DFT results

Ca2 Pt1 Sb1 Sr2 Te3 in P6₃/mmc
functional: DFT (r2SCAN)
ΔE_f: -1.65 eV atom⁻¹

As3 K2 La3 in P6₃/mcm, treated as non-magnetic
functional: r²SCAN+rVV10
ΔE_f: -1.13 eV atom⁻¹

As2 Ba6 Cd2 S5 in R-3m
functional: DFT (r2SCAN)
ΔE_f: -1.89 eV atom⁻¹

ZnGaSbTe in Pmn21
functional: r²SCAN+rVV10
ΔE_f: -0.35 eV atom⁻¹

Ga4SnSb2Te in I-42m
functional: HSEsol
ΔE_f: -0.20 eV atom⁻¹

Ba1 O6 Sr1 Ta1 Y1 in Pc
functional: DFT (r2SCAN)
ΔE_f: -3.47 eV atom⁻¹

Er4 Ga1 Na3 O32 Pd24 in Im-3
functional: DFT (r2SCAN)
ΔE_f: -1.24 eV atom⁻¹

Fe6 Pd1 Ru1 in P4mm
functional: DFT (r2SCAN)
ΔE_f: 0.03 eV atom⁻¹